Task: estimate the PBEsol result for a (100)-oriented surface of Ti3Co (Imm2) (5.7 Å film).
Answer: surface energy 2.23 J/m2